DFT results

hydrogenated amorphous silicon carbide (a-SiC:H, 42 at.% H, Si<sub>40</sub>C<sub>44</sub>H<sub>60</sub> cell), reaction Si-Si + HBr → Si-Br + H-Si of one molecule with one Si-Si bond, at one 2.39 Å bond picked as typical, with the attacked Si bonded to 1 H, 2 C and 1 Si, and the leaving Si to 2 C and 2 Si at angles of 95°, 115° and 130° to the bond, at the transition state | r²SCAN+rVV10 (remark: the glass is a bond-switching model; the highest of 2 saddles) | Bader effective charge of the Si being attacked: 2.34 e | Bader charge on the leaving Si atom: 1.39 e | Bader charge of the bromine from the molecule: -0.44 e | QTAIM charge of the transferred H atom: -0.18 e